DFT results

Q: What does G₀W₀@HSE06 with spin-orbit coupling give for PbSn3Se4 [Pm-3m] (start: HSE06)?
A: The energy margin of the class assignment at the G0W0 level is 0.24 eV.

Task: estimate the the learned potential PET-OMATPES, at its own relaxed structure and not DFT's result for GdZn3O4 [P3].
Answer: mean atomic volume of the MLFF-optimized structure 13.40 Å^3/atom, formation energy from a machine learning potential at its own optimized geometries -2.087 eV atom⁻¹ and ΔE_MLIP vs. competing phases (all phases MLIP-relaxed) 95 meV atom⁻¹

Q: What does r2SCAN give for Ti5Fe2SiC5 [P4/mmm]?
A: The incompressibility is 224 GPa.

Q: What does r2SCAN give for K4LiMn3H12 [Im-3m]?
A: The formation energy is -0.21 eV atom⁻¹.

Task: estimate the r2SCAN result for Cs3OsO6 [P6_3/mmc].
Answer: volumetric mass density 4.83 g/cm^3, signed distance to the hull of all other phases (positive above) 92 meV atom⁻¹ and cohesion energy 4.07 eV atom⁻¹

Q: What does r2SCAN give for CuPt2ScO6 [P-1]?
A: The formation energy is -1.43 eV atom⁻¹.

Task: estimate the r2SCAN+rVV10 result for KFeTe2 [I-42d].
Answer: largest local moment 3.43 μ_B, μ_0M 0.00 T and energy change from FM to the most stable non-FM ordering -301 meV per magnetic atom

Q: What does r2SCAN give for Ta10Ir4Cu [P4_2/mnm]?
A: The mean atomic volume is 16.4 Å^3/atom.

Q: What does r2SCAN+rVV10 give for InSn2Sb [I-42d]?
A: The formation energy is 0.01 eV atom⁻¹.

Task: estimate the r2SCAN result for NbTcO4 [I4_1md].
Answer: volumetric mass density 6.24 g/cm^3, signed distance to the hull of all other phases (positive above) 7 meV atom⁻¹ and cohesion energy 6.30 eV atom⁻¹

Task: estimate the r2SCAN+U+rVV10 result for the (112) surface of CuZnVO4 [I212121].
Answer: surface energy γ 0.98 J m-2

Q: What does r2SCAN give for CaCl2F8 [P4/mcc]?
A: The formation energy is -1.60 eV atom⁻¹.

Q: What does r2SCAN give for MgBePN3 [Cc]?
A: The formation energy is -1.13 eV atom⁻¹.

Q: What does r2SCAN+rVV10 give for WFeBi2 [P-3m1]?
A: The mean atomic volume is 24.7 Å^3/atom.

Q: What does r2SCAN give for NaBO2 [I-42d]?
A: The incompressibility is 161 GPa.

Q: What does r2SCAN+rVV10 give for ordered GeSe0.5S0.5 [P2_1/m]?
A: The mean atomic volume is 22.1 Å^3/atom.